Calculations on the gas-phase dissociative ionization e⁻ + GaCl2(OH2) → GaCl(OH2) + Cl⁺ + 2 e⁻ with r2SCAN-D4//ωB97X-D3(BJ) (remark: not checked against measurements) yield a thermochemical threshold at 0 K of 15.58 eV.